| crystal | space group | system | theory | result |
|---|---|---|---|---|
| InHgBi₂P₂ | Pm, monoclinic | - | PBEsol | formation energy 0.09 eV/atom |
| Cd₅SSeTe₃ | R3m, rhombohedral | +0.8% uniaxial deformation along [0001] | r2SCAN+rVV10 | calculated band gap 0.50 eV |
| CoAlGe | P4/nmm, tetragonal | - | r2SCAN | lattice constant a 3.924 Å; lattice constant c 5.479 Å; density 6.240 g/cm³; mean distance to the nearest neighbour 2.450 Å; mean distance from Ge to its 10 nearest neighbours 2.634 Å |
| spinel Ni₂GeO₄ | - | - | PBEsol0 | magnetic moment 0.57 μB/atom |